Formula  Space group  Case  Functional  Remark  Formation energy with Fermi level in mid gap [eV]
AlCuSe4Zn2  I-42m  Pm incorporated on the Cu sublattice (Pm(Cu)), in the growth environment that most promotes this defect  r2SCAN with HSE06 band edges  -  3.05
K4O4Sn  P-1  interstitial O (O(i)), in the growth environment that most promotes this defect  r2SCAN with HSE06 band edges  -  1.48
O2Si  C2221  Cu in an interstitial position (Cu(i)), in the growth environment that most promotes this defect  r2SCAN with HSE06 band edges  -  2.16
Ba2AgSi3  Fddd  Si vacancy, site 32h at 0.11 0.3 0.88, in the growth that favours it most  r2SCAN with HSE06 band edges  further charges may be stable  1.49